r2SCAN shifted to the HSE06 gap gives K3AuSn4 (Pmmn) a refractive index at 589 nm (along a) of 3.34, a refractive index at 589 nm (along b) of 3.62 and a refractive index at 589 nm (along c) of 2.92.
r2SCAN+rVV10 shifted to the HSE06 gap gives C13H6O4S5 (Cm, no. 8) a refractive index at 589 nm (at 18° from a) of 1.73, a refractive index at 589 nm (along b) of 2.35 and a refractive index at 589 nm (at 46° from c) of 2.49.
r2SCAN shifted to the HSE06 gap+SOC predicts that CsTlSe4 (Cm, no. 8) has a refractive index at 589 nm (along b) of 1.66, a refractive index at 589 nm (perpendicular to the ab plane) of 3.01 and a refractive index at 589 nm (along a) of 4.41.
r2SCAN+U shifted to the HSE06 gap predicts that CaCo2O4 (Cmcm, no. 63) has a refractive index at 589 nm (along a) of 2.48, a refractive index at 589 nm (along b) of 2.50 and a refractive index at 589 nm (along c) of 2.87.
r2SCAN+rVV10 shifted to the HSE06 gap predicts that LaSb3Te6 (P21/m, no. 11) has a refractive index at 589 nm (along b) of 4.89, a refractive index at 589 nm (nearly perpendicular to the bc plane) of 4.88 and a refractive index at 589 nm (at 8° from c) of 5.21.
r2SCAN shifted to the HSE06 gap gives Na2CuPt2O6 (C2/m, no. 12) a refractive index at 589 nm (perpendicular to the ab plane) of 1.95, a refractive index at 589 nm (along a) of 2.29 and a refractive index at 589 nm (along b) of 2.30.
r2SCAN+rVV10 shifted to the HSE06 gap gives Cs2PuI4Cl2 (C2/m, no. 12) a refractive index at 589 nm (at 40° from c) of 1.93, a refractive index at 589 nm (at 48° from a) of 2.04 and a refractive index at 589 nm (along b) of 2.57.
r2SCAN+rVV10 shifted to the HSE06 gap predicts that Rb2NaNbTe4 (I-42m, no. 121) has a refractive index at 589 nm (across c) of 3.09 and a refractive index at 589 nm (along c) of 3.15.
r2SCAN shifted to the HSE06 gap gives Ga2Sn2S5 (Pna21, no. 33) a refractive index at 589 nm (along a) of 2.89, a refractive index at 589 nm (along b) of 3.04 and a refractive index at 589 nm (along c) of 3.20.
r2SCAN+rVV10 shifted to the HSE06 gap gives CaPb2I6 (R-3m) a refractive index at 589 nm (across c) of 2.47 and a refractive index at 589 nm (along c) of 2.43.
r2SCAN shifted to the HSE06 gap+SOC predicts that Bi4As2S3 (P-3m1, no. 164) has a refractive index at 589 nm (across c) of 4.84 and a refractive index at 589 nm (along c) of 5.40.
r2SCAN shifted to the HSE06 gap+SOC gives CsAlPo2 (C2/c) a refractive index at 589 nm (at 36° from a) of 2.85, a refractive index at 589 nm (along b) of 3.07 and a refractive index at 589 nm (at 11° from c) of 3.16.
r2SCAN shifted to the HSE06 gap gives BiPd2F11 (I4/mcm, no. 140) a refractive index at 589 nm (across c) of 2.06 and a refractive index at 589 nm (along c) of 2.00.
r2SCAN shifted to the HSE06 gap gives SrDySi4N7 (P63mc, no. 186) a refractive index at 589 nm (across c) of 2.16 and a refractive index at 589 nm (along c) of 2.17.
r2SCAN shifted to the HSE06 gap predicts that LiScMo2O8 (P-3m1, no. 164) has a refractive index at 589 nm (across c) of 2.02 and a refractive index at 589 nm (along c) of 2.06.
r2SCAN+rVV10 shifted to the HSE06 gap predicts that Sn3(BF4)F5 (P21/c, no. 14) has a refractive index at 589 nm (along b) of 1.74, a refractive index at 589 nm (at 10° from a) of 1.75 and a refractive index at 589 nm (at 18° from c) of 1.76.